DFT results

## heavily doped SiGe (F-43m) with 1.56% substitution of Si by Zn ([Zn] = 3.7×10²⁰ cm⁻³), ordered alloy, periodic array of neutral dopants, at the undoped r2SCAN lattice, no spin-orbit coupling
r²SCAN results
remark: not checked against measurements
host-core-aligned shift of the valence band maximum (VBM) with doping: 0.188 eV
band-unfolding weight of the VBM state: 77 %
Zn contribution to the valence band maximum: 5.6 %
energy shift of the bottom of the conduction band on doping, with the cores of the host atoms lined up: 0.042 eV
retained spectral weight at the conduction band minimum (CBM): 99 %
Zn-projected weight of the conduction-band edge: 0.3 %